Computed values

## tetragonal CaZn<sub>2</sub>GaSi (space group I-4m2, tetragonal)
DFT-PBEsol results
bulk resistivity × MFP, c direction: 59.43 10⁻¹⁶ Ω m²

## Li2Nb2Se3S (space group P3m1), +3% uniaxial strain along [11-20], other dimensions held
Hartree-Fock results
computed direct gap E<sub>g</sub>,dir: 4.593 eV

## tetragonal AgHg<sub>2</sub>InTe<sub>4</sub> (space group I-42m, tetragonal)
DFT (r2SCAN) results
Hill shear modulus: 14.02 GPa
E<sub>Hill</sub>: 37.75 GPa
elastic constant C<sub>11</sub>: 51.96 GPa
elastic constant C<sub>12</sub>: 35.39 GPa
elastic constant C<sub>13</sub>: 35.68 GPa
elastic constant C<sub>33</sub>: 51.58 GPa

## MnGa2Al6 (space group P-62m)
r2SCAN+rVV10 results
remark: doubtful: it includes the strain energy of another functional's geometry
E<sub>f</sub>: -0.02 eV per atom

## 9R-zinc sulfide (space group R3m, rhombohedral)
MACE-MPA-0 (machine-learned potential) results
highest zone-center phonon frequency of the computed cell: 311.2 cm⁻¹

## monoclinic Ca<sub>2</sub>ZnO<sub>2</sub>I<sub>2</sub> (space group C2/m, monoclinic)
PBEsol+D3(BJ) results
remark: doubtful: it relaxed to a cell whose proportions differ from the given one's by over 8%
average volume per atom: 20.5 A^3/atom

## tetragonal KMgSb (space group P4/nmm, tetragonal)
PET-OMAD-S (machine-learned potential) results
K<sub>0</sub>: 23 GPa

## orthorhombic magnesium sulfide (space group Pmmn, orthorhombic)
M08-HX results
computed band gap: 6.23 eV